Simulation summary

## Cu(111)/bcc Ta(110) CSL heterointerface containing V, Γ = 1/0.78 atoms/nm², 14:10 interface supercell, twisted by 10.2°, Ta lattice strained 3.1% and -2.7%
r2SCAN results
remark: not checked against measurements; an idealized interface, with no sites tried inside the Ta
segregation energy at the most stable site, relative to a substitutional site in bulk Cu (negative = favorable segregation): -0.48 eV

## Pd at the Σ7 (111) twist grain boundary in fcc Cu, one solute atom per 1.16 nm²
r2SCAN results
remark: this method missed its lab check
segregation energy at the most stable site, relative to a substitutional site in bulk Cu (negative = favorable segregation): -0.02 eV